DFT (r2SCAN) predicts that an O atom (bonded to 2 In, 1 Ga and 1 Zn; 2.56 Å from the defect) at an O vacancy (charge +2; the missing O was bonded to 2 In and 1 Ga; nearest metals Ga at 2.3 Å, In at 2.5 Å, In at 2.6 Å, Zn at 2.9 Å and In at 3.1 Å) in a-InGaZnO (In:Ga:Zn = 3:2:1) (remark: not checked against measurements; a learned potential made the glass; without the cell's charged background, about 0.2 eV higher per unit of positive charge; with the core hole its sign may differ) has an initial-state O 1s core-level binding energy shift relative to the O average in the defect-free film of 0.34 eV and an initial-state O 1s core-level binding energy shift relative to the same atom in the defect-free structure of -0.04 eV.
PBEsol ΔSCF on r²SCAN+rVV10 geometries gives an N atom (in C12H33HfN4; bonded to H, 2 C and Hf) of reacted Hf(NEtMe)4 (turned into C12H33HfN4 (with H from the slab, on Ga and O)) on amorphous InGaZnO4 surface with OH at an areal density of 6.9 nm⁻² (surface concentration Γ = 0.43 nm⁻²) (remark: its lab check passed, but had no case like this; one small patch, and a learned potential made the glass; the surface is metastable, as it has a lower form; other products may be lower) a N 1s BE (vs. E_vac of the adsorbate-free surface, one-point calibration to experiment) of 404.44 eV.
r²SCAN+rVV10 gives the polar Pca2₁ phase of ZrO2 with 6.25 cat.% Sn (biaxially strained (-2%) (111) film, single Zr30Sn2O64 SQS, coherent polarization reversal, O-crossing path through Pbcm (cation planes traversed)) (remark: not checked against measurements) a ΔE_sw (switching barrier) of 111.0 meV per formula unit, an energy offset of the reversed-polarization state from the starting state, without dopant migration of -4.0 meV per formula unit, a half the switched polarization along c of 65.7 μC/cm2 and a spontaneous polarization along the film normal of 39.2 μC/cm2.
harmonic transition-state theory on optB88-vdW//rev-vdW-DF2 gives the surface reaction CHCHCHCHCH_ads → CHCHCCHCH_ads + H_ads on CoSi2(110), Co/Si termination (remark: the same calculation in rev-vdW-DF2 missed its lab check on barriers) a log10 of the forward rate coefficient in s⁻¹ at 200 °C of 7.8, a log10 of the forward rate coefficient in s⁻¹ at 300 °C of 8.7, a log10 of the forward rate coefficient in s⁻¹ at 400 °C of 9.3 and a lg(k_rev/s⁻¹) at 300 °C, site-normalised, unit coverages of 2.5.
r²SCAN+rVV10//rev-vdW-DF2 predicts that the reaction SiHCl3* → SiHCl2* + Cl* on Si-terminated tetragonal MoSi2(112) precovered with 3.6 (Cp) per nm² (1.65 nm² of surface per periodic cell) (remark: the same calculation in rev-vdW-DF2 missed its lab check on clean surfaces' barriers; the barrier may be too high, as the path starts above the reactants' lowest state; the layer rearranges into a higher form than its reference, and a lower one may exist; the search may have missed a lower arrangement of the layer; DFT didn't follow the whole path) has an intrinsic activation energy of the surface step, from the adsorbed reactant of 1.88 eV and a transition-state energy relative to the gas-phase reactant of 1.52 eV.
LAK ΔSCF on r²SCAN geometries gives an O atom (neighbours Zn at 1.90 Å (which has 4 O), Zn at 2.01 Å (5 O), In at 2.06 Å (5 O); 3.16 Å from the defect) at an O vacancy holding one H (charge -1; as H on metal; the missing O was bonded to 3 In and 1 Zn; nearest metals Zn at 1.7 Å, In at 1.9 Å, In at 2.7 Å, Zn at 3.1 Å and In at 3.2 Å) in a-InGaZnO (In:Ga:Zn = 5:1:6) (remark: not checked against measurements; a learned potential made the glass; metals trap two of the electrons, and in HSE06 such forms are almost never as stable as charge +1; without the cell's charged background, about 0.2 eV higher per unit of positive charge) an O 1s core-level binding energy shift relative to the O average in the defect-free film of -0.99 eV.
rev-vdW-DF2 gives *CH3CH2OH → *CH2CH2OH + *H on CH2CHCH2*-precovered Ir(111), 2.9 CH2CHCH2* nm⁻² (1.03 nm² of surface per periodic cell) (remark: not checked against measurements) a reaction energy relative to isolated adsorbed species, without coadsorbate interactions of -0.10 eV.
DFT (r2SCAN) gives Ni dissolved interstitially in a-SiCN:H with 21% H (in charge state +2, E_F = (E_VBM + E_CBM)/2, averaged over the most favourable site per cell) (remark: not checked against measurements; the glass is a bond-switching model; the guest binds to a flaw of the glass in some cells; the glass settled further in some cells) a formation energy in the Ni-rich limit (bulk Ni reference) of 2.07 eV and a solution energy with a gas-phase Ni atom as reference of -2.52 eV.
RPBE at r²SCAN's lattice gives lithium replacing gallium next to sulfur replacing oxygen (Li_Ga–S_O) in monoclinic gallium oxide (q = +2, 6-coordinate Ga and 4-coordinate O sites, point group C1 (approximately Cs)) an average distance between the defect S atom and 2 neighboring O atoms of 1.608 Å and a minimum Li-O bond distance at the defect site of 1.774 Å.
transition-state theory on PBE0-D3(BJ) on r²SCAN+rVV10 geometries predicts that one Ne atom in vitreous ZnSnO3 (remark: not checked against measurements; a learned potential made the glass; uncertain by an order of magnitude or more; a real film may be far more permeable; in some cells the energy may include a settling of the glass, or the gas only turns or shifts at the saddle) has a base-10 logarithm of the dilute-gas permeability P in mol/(m s Pa) at 25 °C, median across 3 cells of -55.2, a base-10 logarithm of the dilute-gas permeability P in mol/(m s Pa) at 200 °C, median across 3 cells of -39.9 and a base-10 logarithm of the dilute-gas permeability P in mol/(m s Pa) at 400 °C, median across 3 cells of -32.1.
optB88-vdW//rev-vdW-DF2 predicts that cyclo[CH(SiCl2)CHCHCHCH]/Mo5Si3(110) adsorption system (Si-terminated surface) (remark: the same calculation in rev-vdW-DF2 missed its lab check) has an E_f (vs. HCl(g), SiH4(g), CH4(g), H2(g)) of 2.04 eV.
r²SCAN with HSE06 band edges gives interstitial platinum (Pt_i) in B-niobium pentoxide (space group C2/c, monoclinic) (remark: a lower state may be missing; such peaks were too low in GaN) a vertical emission energy for radiative hole capture by the +2 state of 0.83 eV.
LDA + Kubo-Greenwood on PBEsol geometries predicts that randomly placed F atoms on Ni sites in NiAl (space group Pm-3m) (11.8 per 100 lattice sites, or 24% of the Ni sites, atoms at rest, averaged over directions) (remark: the lattice partly rebuilt itself on relaxing) has a residual electrical resistivity of 110 micro-ohm cm and a concentration-normalised residual resistivity of the defects of 9.3 μΩ cm per % of sites.
DFT (r2SCAN) predicts that interstitial W in amorphous LaAlO3 (q = 0 e, averaged over the simulation cells) (remark: a learned potential made the glass) has a q_Bader(W) at the starting point of migration of 0.31 e, a net spin moment at the start of migration of 0.0 μ_B, a shortest interatomic distance to W in the initial state of migration of 1.83 Å and a network deformation energy of the glass in the initial configuration of the diffusion hop of 7.22 eV.
r²SCAN molecular dynamics predicts that the recoil ejection of AlCl from the surface of clean Al(100) + 12.6 Cl/nm² (kick along the outward normal to the group fragment of 1 Al and 1 Cl as a whole with ligands that it shared with its neighbours, which has 4 Al-Al and 1 Cl-Al bonds to the surface and whose Al lies 3.74 Å below the highest atom, 1.27 nm² cell at 0 K, one trajectory after a recoil of 5.922 eV) has a force pulling the fragment of 1 Al and 1 Cl back (at 113.7 fs) of 0.82 eV/Å, a force pulling the fragment of 1 Al and 1 Cl back (at 135.8 fs) of 0.74 eV/Å, a force pulling the fragment of 1 Al and 1 Cl back (at 161.96 fs) of 1.18 eV/Å, a force pulling the fragment of 1 Al and 1 Cl back (at 200.39 fs) of 0.58 eV/Å and a force pulling the fragment of 1 Al and 1 Cl back (at 247.09 fs) of 0.06 eV/Å.
PBEsol ΔSCF on r²SCAN+rVV10 geometries gives a B atom (in BCl2; bonded to 2 Cl, and to O of the surface) of reacted BCl3 (split into BCl2 (on O) and Cl (on In)) on clean In2O3(111) (bixbyite, space group Ia-3) (surface concentration Γ = 0.56 nm⁻²) (remark: not checked against measurements; other products may be lower) a ΔBE(B 1s) vs. gas-phase BCl3 (reference B bonded to 3 Cl) of -2.14 eV.
r²SCAN-D4//rev-vdW-DF2 predicts that V(C5H5)2F(cr) (P2/c molecular crystal with 4 formula units in the primitive unit cell) (remark: the same calculation in rev-vdW-DF2 missed its lab check on differences between like compounds; melting and decomposition are ignored; this method overstates metal-organics' vapor pressures, on average over tenfold) has a decadic logarithm of the saturation pressure p_sat in Pa at 25 °C of -0.7, a decadic logarithm of the saturation pressure p_sat in Pa at 50 °C of 0.5, a decadic logarithm of the saturation pressure p_sat in Pa at 100 °C of 2.6, a decadic logarithm of the saturation pressure p_sat in Pa at 150 °C of 4.1 and a sublimation temperature T_sub at a vapour pressure of 1 mmHg of 361 K.
DFT (r2SCAN) predicts that H_i close to the Si(111)–Si3N4 boundary (d = 5.8 Å into Si from interface 1, 2-fold Si coordination for q = +1, 1-fold for q = -1) (remark: one site in one model; a metastable level in HSE06; the same calculation in HSE06 missed its lab check) has a +1/0 trap level above the silicon valence band edge of 0.59 eV and a 0/-1 trap level above the silicon valence band edge of 0.62 eV.
r²SCAN+rVV10 predicts that AlEt3 adsorbed on amorphous HfO2 with 6.7 F per nm² (molecularly adsorbed at 0.84 per nm²) (remark: one small patch, and a learned potential made the glass; the surface is metastable, as it has a lower form) has a deformation energy of the substrate of 0.58 eV, a distortion energy of the adsorbate, E_dist,ads of 0.78 eV, an interaction energy of adsorbate and substrate frozen in their adsorbed geometries of -3.32 eV and a nonlocal dispersion contribution to the adsorption energy of -0.72 eV.
PBEsol on r²SCAN geometries predicts that interstitial O (3.8 Å into the monoclinic HfO2(010) from the electrode's outer plane; nearest its centre are O at 0.0 Å, Hf at 2.1 Å and Hf at 2.1 Å) in a stack of metal-insulator-metal stack (monoclinic HfO2(010), Mo(110) electrodes, O excess of 5.6 atoms/nm²) (remark: atoms' shifts narrowly missed their lab check; one small model of the interface; includes a wider rearrangement of the stack; atoms move off their sites) has a defect-induced O 1s core-level binding-energy shift without final-state effects, for an individual atom 2.8 Å from the defect centre of -0.05 eV, a defect-induced chemical shift of the oxygen 1s binding energy (initial state, one atom, lower-valued of 2 environments at 2.9 Å from the defect centre) of -0.12 eV, a defect-induced O 1s XPS binding energy shift in the initial-state approximation for the one atom of the higher-valued of 2 types located 2.9 Å from the center of the defect of -0.04 eV, a defect-induced chemical shift of the oxygen 1s binding energy (initial state, one atom, lower-valued of 2 environments at 3.0 Å from the defect centre) of 0.15 eV, a defect-induced O 1s XPS binding energy shift in the initial-state approximation for the one atom of the higher-valued of 2 types located 3.0 Å from the center of the defect of 0.42 eV and a defect-induced O 1s core-level binding-energy shift without final-state effects, for an individual atom 3.3 Å from the defect centre of -0.03 eV.
harmonic transition-state theory on optB88-vdW//rev-vdW-DF2 predicts that the reaction Al(EtCp)Cl* → AlCl* + (EtCp)* on Al/Co-terminated CoAl(110) (remark: the same calculation in rev-vdW-DF2 missed its lab check on barriers; an adsorbate's ring lies on the surface, and has nearly left its metal) has a log10 of the forward rate coefficient in s⁻¹ at 200 °C of 8.2, a log10 of the forward rate coefficient in s⁻¹ at 300 °C of 9.1 and a log10 of the forward rate coefficient in s⁻¹ at 400 °C of 9.7.
r²SCAN+rVV10 predicts that SnSSe (S-Sn-Se from the bottom) on ZrSe2 at an upper-layer sliding of 5/12 of the long cell diagonal from AbC CaB stacking (AbC AbC at 1/3, sites lettered bottom first, anions capitalized, common strained lattice) (remark: not checked against measurements) has a ΔE relative to AbC AbC stacking of 12.69 meV per unit cell, a spacing of the atomic planes bounding the van der Waals gap of 3.089 Å and a ΔV (top vacuum − bottom vacuum) of 259.7 mV.
DFT (r2SCAN) predicts that an O atom (bonded to 2 In, 1 Ga and 1 Zn; 3.42 Å from the defect) at an O vacancy (charge +2; the missing O was bonded to 3 In and 1 Zn; nearest metals Zn at 2.1 Å, In at 2.2 Å, In at 2.4 Å, In at 2.6 Å and In at 3.5 Å) in a-InGaZnO (In:Ga:Zn = 2:1:3) (remark: such values missed their lab check; a learned potential made the glass; includes a lasting rearrangement of the glass) has a ¹⁷O quadrupolar coupling constant C_Q of -2.38 MHz and a quadrupole asymmetry parameter η of 0.84.
DFT (PBEsol) predicts that Au diffusion along the coincidence interface of Rh(111) with Al-terminated α-Al2O3(0001) (matched at 3:1 surface cells, rotated by 30°, Al2O3 strained by -2.2% and -2.2%) (remark: the same calculation in r2SCAN missed its lab check; an idealized interface; the cell's two interfaces act on each other across the thin layer) has a segregation energy referenced to the solute's lowest-energy site in bulk Rh (negative values favor segregation) of -0.24 eV.